Simulation summary

Ni2MnGa in I4/mmm
functional: r²SCAN
net moment: 1.1 μB/atom
experimental value: Ni2MnGa (Fm-3m): saturation moment per atom = 1.05 μB

WTaGe2Si2 in No. 38, (010) surface, 7.0 Å film
functional: r²SCAN
remark: doubtful: it includes the strain energy of another functional's geometry
surface energy: 2.1 J/m2

MoZrSe2Te2 in No. 6, atomically thin sheet, 2 layers
functional: rev-vdW-DF2
work function: 5.0 eV

tantalum chromium tungsten nitride Ta2CrWN4 in No. 6
functional: MS2
remark: doubtful: it includes the strain energy of another functional's geometry
energy of mixing from TaWN2 and TaCrN2 in the P-6m2 structure: -56.88 meV/atom

corundum-type In2O3 in R-3c, (0001) surface, 14.6 Å film
functional: HSE06@PBE
calculated band gap: 2.6 eV
experimental value: bulk In2O3 (corundum (α), R-3c): optical gap = 3.7 eV

AlGa2AsSb2 in No. 44, (100) surface, 4.3 Å film
functional: GGA-PBE
mean distance to the nearest neighbour: 2.548 Å
distance between the film's outermost nuclei: 3.687 Å
shortest distance between two atoms: 2.418 Å

ZrNbS2Te2 in No. 10, atomically thin sheet, 2 layers
functional: r2SCAN+rVV10
work function: 4.9 eV

SO6I2 in C2/c, sheet, 2 layers
functional: HSE06@PBE
ionization energy: 8.1 eV

indium gallium phosphide In4GaP5 in No. 44, (100) surface, 8.2 Å film
functional: GGA-PBEsol
mean distance to the nearest neighbour: 2.451 Å
distance between the film's outermost nuclei: 6.784 Å
shortest distance between two atoms: 2.323 Å

Al2SeS, atomically thin sheet
functional: HSEsol
electron affinity: 3.9 eV

SnGe6Si in P3m1, neutral Si vacancy, 32-atom cell, from the pure elements
functional: DFT-LDA
defect formation energy: 1.0 eV

Cd2SeS in No. 115
functional: HSE06@PBE
calculated band gap: 1.7 eV

paradamite (HZn2AsO5), Si at the As position, 1 in 4
functional: DFT-LDA
remark: doubtful: it includes the strain energy of another functional's geometry
substitution energy: -2.7 eV

magnesium cadmium zinc oxide Mg2CdZnO4 in No. 99, Sb at the Cd position, 1 in 4
functional: GGA-PBE
lattice constant a: 3.046 Å
lattice constant c: 9.905 Å
mean distance from the doped site to its 6 nearest neighbours: 2.325 Å
change in volume per atom: 4.099 %

potassium thallium bismuth sulfide KTl2Bi3S6 in No. 12
functional: GGA-PBEsol
remark: doubtful: it relaxed to a cell whose proportions differ from the given one's by over 8%
bulk modulus: 46 GPa

NbRu3O8 in Cmmm, neutral Ru vacancy (site 2 of 2), 24-atom cell
functional: GGA-PBE
density of states within about 0.4 eV of the Fermi level: 0.661 states/eV per atom

FeMn intermetallic in No. 123, (101) surface, 7.9 Å film
functional: MEAM (force field)
surface energy: 1.7 J/m2

WMo intermetallic in No. 65, (010) surface, 9.0 Å film
functional: WC
density of states within about 0.2 eV of the Fermi level: 0.834 states/eV per atom

CoPtSi2 in Pmn21, neutral H interstitial, 32-atom cell
functional: GGA-PBEsol
largest shift of a host atom: 0.144 Å

calcium gallium aluminum arsenide CaGaAl2As in No. 156, (11-20) surface, 4.2 Å film
functional: GGA-PBE
surface energy: 0.6 J/m2

magnesium scandium germanide MgScGe2 in No. 38, (010) surface, 6.1 Å film
functional: GGA-PBEsol
mean distance to the nearest neighbour: 2.634 Å
distance between the film's outermost nuclei: 4.326 Å
shortest distance between two atoms: 2.469 Å

PbSn3Se2S2 in No. 123
functional: vdW-DF2
bulk modulus: 43 GPa

Zr2O2STe in No. 4, (100) surface, 17.4 Å film
functional: DFT-LDA
surface energy: 1.1 J/m2

AlBN2 in Pmc21, (010) surface, 15.1 Å film
functional: GGA-PBEsol
calculated band gap: 2.2 eV